* fluorinated β-Ga2O3 (010) surface with an F coverage of 11.6 nm⁻², reaction Ga(PEt3)* + 3 F* → Ga vacancy + GaF3(PEt3)(g) at a top Ga atom (originally bonded to 3 F and 2 O), in-plane supercell area: 1.37 nm2: ωB97M-V//r2SCAN+rVV10 (remark: not checked against measurements; the surface is metastable, as it has a lower form) etch product desorption energy 5.62 eV
* gaseous tris(acetylacetonato)gallium (Ga(acac)3), C atom (bonded to H and 2 C; one of 3 alike), free gas-phase molecule: r2SCAN on r2SCAN+rVV10 geometries atoms-in-molecules (AIM) charge on C in the ground state 0.01 e, net Bader charge of the core-ionized carbon atom, core-hole charge included -1.27 e
* non-crystalline In–Ga–Zn oxide with [In]:[Ga]:[Zn] = 1:1:2, O atom (bonded to 1 In, 1 Ga and 1 Zn at 1.83 to 2.12 Å), defect-free, melt-quenched sample 5: r2SCAN with semicore states (remark: such values missed their lab check; a learned potential made the glass) electric quadrupole coupling constant C_Q of the O-17 nucleus 5.65 MHz
* LiF surface with (100) orientation, top Li atom (originally bonded to 5 F) carrying 1 C2H5 (the surface has 1 F fewer), in-plane supercell area: 1.18 nm2: r2SCAN+rVV10 QTAIM charge of the Li atom 0.91 e, combined Bader charge of the ligands -0.86 e, outward relaxation of the Li atom 0.05 Å, smallest bond length linking the lithium atom to the surface 1.95 Å, number of surface bonds retained by the Li atom 4
* Se-doped GaN (P63mc, 2.78% of N sites substituted, 1.2×10²¹ cm⁻³), non-SOC calculation, ordered array of neutral impurities, host at its undoped r2SCAN lattice constants: TASK on r2SCAN geometries (remark: the same calculation in HSE06 missed its lab check) calculated band gap change of the undoped host at the same electron concentration in a jellium background -0.045 eV, increase in the optical gap ΔE_g,opt (undoped host, equal electron density in jellium) 1.480 eV, electron optical effective mass (undoped host, same electron concentration, jellium background) 0.444 m_e, unscreened ω_p of the jellium-compensated pristine host at equal electron concentration 1.95 eV
* bare CoSi2(111), ending in a Si-Co-Si trilayer, O atom (bonded to C) of intact adsorbed CO, coverage 0.91 per nm²: RPBE ΔSCF on r2SCAN+rVV10 geometries (remark: its lab check passed, but had no case like this) O 1s binding energy (referenced to the Fermi level, calibrated to one measured line) 531.94 eV
* Ru(PF3)5 on Ru(0001) with 2.5 preadsorbed I atoms per nm², periodic surface cell of 1.59 square nanometres: RPBE//rev-vdW-DF2 (remark: the same calculation in rev-vdW-DF2 missed its lab check on clean surfaces; the layer has a lower arrangement that the search missed; the search may have missed a lower arrangement of the layer) E_ad (negative = bound) 0.45 eV, change in adsorption energy relative to the clean surface (positive = weaker binding) 0.03 eV
* orthorhombic iridium monosilicide: RPBE (remark: not checked against measurements; the lattice has imaginary phonons at 295 K in one or more functionals) ballistic-limit conductance per cross-sectional area, current crossing the (001) plane 0.341 ×10¹⁵ S/m², ballistic-limit conductance per cross-sectional area, current crossing the (100) plane 0.214 ×10¹⁵ S/m², ballistic-limit conductance per cross-sectional area, current crossing the (010) plane 0.701 ×10¹⁵ S/m², ballistic-limit conductance per cross-sectional area, current crossing the (110) plane 0.615 ×10¹⁵ S/m², ballistic-limit conductance per cross-sectional area, current crossing the (101) plane 0.267 ×10¹⁵ S/m², ballistic-limit conductance per cross-sectional area, current crossing the (011) plane 0.652 ×10¹⁵ S/m²
* an isolated pair of neutral Br and Au atoms, lowest electronic state found, spin-unrestricted: scalar-relativistic r2SCAN spin-squared expectation value ⟨S²⟩ at 1.4 Å 0.00, spin-squared expectation value ⟨S²⟩ at 1.5 Å 0.00, spin-squared expectation value ⟨S²⟩ at 1.6 Å 0.00, spin-squared expectation value ⟨S²⟩ at 1.8 Å 0.00, spin-squared expectation value ⟨S²⟩ at 2 Å 0.00, spin-squared expectation value ⟨S²⟩ at 2.2 Å 0.00
* bare a-InGaZnO4 surface, F atom (in C5HF6O2; bonded to C; one of 6 alike) of reacted hexafluoroacetylacetone (enol) (split into C5HF6O2 (on In and Zn) and H (on O)), coverage = 0.86/nm2: HSE06 ΔSCF on r2SCAN+rVV10 geometries (remark: its lab check passed, but had no case like this; one small patch, and a learned potential made the glass; other products may be lower) E_B(F 1s) (adsorbate-free surface E_vac = 0, calibrated to one experimental line) 693.89 eV
* TiO2:La,F (rutile, 1 La_Ti + 1 F_O in 8 f.u.), relaxed to zero stress, lowest-energy configuration sampled, SG P1: r2SCAN+rVV10 (remark: not checked against measurements; the rutile cell is partly reconstructed) proportion of the valence band edge derived from oxygen states 0.96, relative contribution of Ti orbitals to the CB edge 0.93, relative contribution of O orbitals to the CB edge 0.06
* clean GaAs(001)-β2(2×4), reaction Zn(CH3)2(g) → ZnCH3* + CH3* (dissociative adsorption; ZnCH3 goes to the As atom and CH3 to the Ga atom) at a threefold atom at the trench's edge and the dimer atom that it bears (bare Ga and bare As), 2.55 nm² simulation cell: r2SCAN+rVV10 (remark: not checked against measurements) ΔE_ads before reaction (negative if bound) -0.49 eV, energy of reaction, from isolated reactants to product -1.35 eV
* the gas-phase reaction Si(CH3)2(N(CH3)2)2 + Si(NH2)4 → Si(CH3)2(N(CH3)2)(NHSi(NH2)3) + HN(CH3)2, second reactant: a molecular model of an amino group; surface modeled: silicon nitride: transition-state theory with Eckart tunneling on PBE0-D3(BJ)//ωB97X-D3(BJ) (remark: not checked against measurements) base-10 logarithm of the limiting high-pressure rate constant k_∞ in cm³ molecule⁻¹ s⁻¹ at 100 °C -34.7, base-10 logarithm of the limiting high-pressure rate constant k_∞ in cm³ molecule⁻¹ s⁻¹ at 200 °C -30.8, base-10 logarithm of the limiting high-pressure rate constant k_∞ in cm³ molecule⁻¹ s⁻¹ at 300 °C -28.3, base-10 logarithm of the limiting high-pressure rate constant k_∞ in cm³ molecule⁻¹ s⁻¹ at 400 °C -26.5
* vacuum-separated Hf0.5Zr0.5O2 (101) slab containing 5 cation planes and constructed from the tetragonal structure (space group P42/nmc), clean (1×2) surface unit cell, Hf planes alternating with Zr planes, indexed to a 3.6 × 3.6 × 5.2 Å bulk cell: r2SCAN+rVV10 (remark: not checked against measurements; the k-mesh can miss a band edge) electron affinity (E_vac − bulk E_C), higher-E_vac face 2.78 eV, bulk-referenced electron affinity (lower-vacuum-level side) 2.74 eV
* non-crystalline In-Zn oxide of metal composition In:Zn = 1:1, In atom (neighbours O at 2.08, 2.12, 2.12, 2.13 and 2.25 Å; nearest metal In at 3.20 Å; 4.37 Å from the defect) at an O vacancy (charge +1; the missing O was bonded to 3 In; nearest metals In at 2.2 Å, In at 2.2 Å, In at 2.4 Å, Zn at 3.2 Å and Zn at 3.4 Å): HSE06 on r2SCAN geometries (remark: a learned potential made the glass; it may ionize in a larger cell; this form is never the stable one in HSE06) l = 0 component of the spin population in the atom's PAW augmentation sphere 0.004 electrons, p component of the local spin magnetization in the PAW sphere 0.002 electrons, d component of the site-projected spin magnetisation (PAW sphere) 0.001 electrons
* Nb lattice-matched in-plane to an Ag(111) substrate: rev-vdW-DF2 (remark: the same calculation in r2SCAN+rVV10 missed its lab check on wetting) energy per atom to add ML 1, referenced to strain-free bulk metal (negative if wetting) 1.17 eV, energy cost per atom of growing monolayer 2 from strain-free bulk metal -0.10 eV, energy cost per atom of growing monolayer 3 from strain-free bulk metal 0.12 eV, γ(1 ML/substrate) − γ(bare substrate), with μ_metal = E_bulk 2.55 J/m², subsurface burial energy of the first monolayer, per atom (negative if burial is favored) -0.57 eV
* SiClOC(CH3)(CHC(CH3)(O))* → SiOC(CH3)(CHC(CH3)(O))* + Cl* on the Ru/Si-terminated (110) surface of CsCl-type RuSi: harmonic transition-state theory on r2SCAN+rVV10//rev-vdW-DF2 (remark: the same calculation in rev-vdW-DF2 missed its lab check on barriers) log10 of the forward rate constant in s⁻¹ at 200 °C 4.0, log10 of the forward rate constant in s⁻¹ at 300 °C 5.8, log10 of the forward rate constant in s⁻¹ at 400 °C 7.1, log10 of the reverse rate coefficient in s⁻¹ per surface site at 300 °C, for unit coverages of the reacting species 10.6
* the gas-phase oxidative addition Rh(CH2CHCH2)(CO) + Si2H6 → Rh(CH2CHCH2)(SiH3)2(CO): PW6B95-D3(BJ)//ωB97X-D3(BJ) (remark: the same calculation in ωB97M-V missed its lab check on activation energies) singlet TS enthalpy relative to isolated reactants (T = 298 K) -123.3 kJ mol⁻¹
* wurtzite-structure AlN alloyed with Sc at 41.7% cation-site occupancy, Sc atoms filling entire columns along c, fully relaxed Al28Sc20N48 supercell, single-domain: DFT (PBEsol) piezoelectric modulus d33 51.0 pm/V, piezoelectric modulus d31 -17.4 pm/V, piezoelectric modulus d15 -2.2 pm/V, effective piezoelectric coefficient d33,f of a clamped film along c 20.69 pm/V
* clean Si(001)-(2×1) apart from the reaction site, reaction AsH2* → AsH* + H* (decomposition of an adsorbed fragment; the group's H moves to a surface Si atom that is two bonds from its site, and its As atom bonds to a surface Si atom that is two bonds from its site) at the two atoms of one dimer (Si-AsH2 and Si-H), 2.36 nm² simulation cell: r2SCAN+rVV10 (remark: not checked against measurements; a bare dimer is flat rather than buckled in some state) ΔE_r to the product at the lowest-energy site found -0.90 eV
* wurtzite AlN (P63mc), Y on Al's site next to a vacancy of Al, net spin 2 μB at charge +1 and 3 μB at charge 0, in a metastable form at charge +1: hybrid DFT (HSE06) (remark: the same atoms are lower as another defect; may be a broken-symmetry spin state; the spin is unsure; such values missed their lab check) Franck–Condon relaxation energy in charge state +1 after a vertical transition from charge state 0 0.75 eV, Huang–Rhys factor S for relaxation in charge state +1 from the geometry of charge state 0 17, effective phonon energy at charge +1, +1/0 configuration coordinate 36 meV, Franck–Condon relaxation energy in charge state 0 after a vertical transition from charge state +1 0.54 eV, Huang–Rhys factor S for relaxation in charge state 0 from the geometry of charge state +1 12, effective phonon energy at charge 0, +1/0 configuration coordinate 33 meV
* the aqueous reaction H2O + Si(OH)(NHSiH3)3 → SiH3(NH2) + Si(OH)2(NHSiH3)2, undissociated molecules at 1 mol/L in pure water, no explicit solvent: PBE0-D3(BJ)/SMD//B3LYP-D4 (remark: checked against only a few measurements) ΔG of reaction (25 °C) -31.5 kJ mol⁻¹
* second intermediate in the aqueous cleavage of the Si-N bond of Si(NH2)3-N(CH3)2 (a cluster model of SiCN) by F⁻, 3 further explicit waters, etchant at 1 mol/L, associative path; at this point: adduct: B3LYP-D4/C-PCM distance between the central Si and the leaving N 2.065 Å, new Si–F bond length 1.738 Å, ∠(new ligand–central atom–leaving group) 177 deg
* loss of one H atom from adsorbed CH3O to the surface, forming HCHO* and H*, on Al-terminated CuAl2(001) (θ phase): harmonic transition-state theory on RPBE//rev-vdW-DF2 log10 of the forward rate constant in s⁻¹ at 200 °C -4.8, log10 of the forward rate constant in s⁻¹ at 300 °C -2.0, log10 of the forward rate constant in s⁻¹ at 400 °C 0.0, log10 of the reverse rate coefficient in s⁻¹ per surface site at 300 °C, for unit coverages of the reacting species 0.1
* an adlayer of MeCp on Pt(111), 1.69 nm² cell: rev-vdW-DF2 (remark: not checked against measurements) average formation energy per adsorbate at a coverage of 0.6 nm⁻², relative to gas-phase CH4 and H2 4.28 eV, average formation energy per adsorbate at a coverage of 1.2 nm⁻², relative to gas-phase CH4 and H2 4.44 eV, average formation energy per adsorbate at a coverage of 1.8 nm⁻², relative to gas-phase CH4 and H2 4.49 eV, average formation energy per adsorbate at a coverage of 2.4 nm⁻², relative to gas-phase CH4 and H2 4.60 eV, average formation energy per adsorbate at a coverage of 3.0 nm⁻², relative to gas-phase CH4 and H2 5.13 eV, average formation energy per adsorbate at a coverage of 4.1 nm⁻², relative to gas-phase CH4 and H2 5.82 eV
* near-interface N vacancy in Si2N2O/Si(001), 0.4 Å into the Si from interface 2, at a site bonded to 3 Si: TASK (remark: one site in one model; the same calculation in HSE06 missed its lab check) effective electron correlation energy, U_eff, of the defect in charge state 0 -0.20 eV
* Sc-Nb co-doped m-Hf0.5Zr0.5O2 (P21/c), 12.5 cat% Sc and 12.5 cat% Nb, no applied stress, one SQS realization with cell contents Hf12Zr12Sc4Nb4O64: DFT (LDA) (remark: not checked against measurements) E − E_Pca2_1 -45.8 meV per formula unit
* the aqueous cleavage of the Si-N bond of Si(NH2)3-NHSiH3 (a cluster model of silicon nitride) by H2PO4⁻, 3 further explicit waters, etchant at 1 mol/L, associative path: ωB97M-V/C-PCM//B3LYP-D4 (remark: this method missed its lab check; the change with temperature is unreliable; probably overstates the barrier, as another protonated group would leave first; ωB97M-V's Si-N barriers are far below those from measured etch rates) common logarithm of the transition-state theory (TST) rate per bond per second in 1 molar etchant at 80 °C 4.6, common logarithm of the transition-state theory (TST) rate per bond per second in 1 molar etchant at 160 °C 4.2
* 4H-silicon carbide, C-B pair (C_i–B_Si), 4H polytype, charge +1, Cs symmetry, local vibrational mode: the 2nd highest of 5: DFT (r2SCAN) fraction of the mode's kinetic energy localized on the defect's C atom 0.54, modal kinetic energy fraction (one C at 1.47 Å from the defect C) 0.24, modal kinetic energy fraction (one C at 1.48 Å from the defect C) 0.17, angle of the mode eigenvector to the crystallographic c axis at the defect's carbon atom 34 deg
* amorphous In-Zn oxide (In:Zn = 1:3), O atom (bonded to 1 In and 3 Zn; 3.36 Å from the defect) at an O vacancy (charge +2; the missing O was bonded to 4 Zn; nearest metals Zn at 2.4 Å, Zn at 2.5 Å, Zn at 2.6 Å, Zn at 2.6 Å and Zn at 3.3 Å): DFT (r2SCAN) (remark: not checked against measurements; a learned potential made the glass; includes a lasting rearrangement of the glass; without the cell's charged background, about 0.2 eV higher per unit of positive charge; with the core hole its sign may differ) O 1s binding energy shift in the initial-state approximation, relative to the O mean in the pristine film -0.60 eV, initial-state ΔBE(O 1s) vs. the same atom without the defect -0.46 eV
* InAs (F-43m), in tension along [111], other stresses relaxed: HSE06 on r2SCAN geometries (remark: on a coarse k-mesh that may miss the band edges) band gap at the r2SCAN maximum stress 0.00 eV
* AlB2-type scandium diboride: optB88-vdW//rev-vdW-DF2 (remark: not checked against measurements) Gibbs energy of formation, harmonic approximation, 200 °C -0.878 eV per atom, Gibbs energy of formation, harmonic approximation, 300 °C -0.875 eV per atom, Gibbs energy of formation, harmonic approximation, 400 °C -0.872 eV per atom